First-principles data

LDA gives a sheet of YCI in C2/m (2 layers) a work function of 4.65 eV.

PBEsol gives a (110)-oriented HfSi2C3 surface in Cmc2_1, orthorhombic (5.0 Å thick film) a calculated minimum direct band gap of 1.176 eV.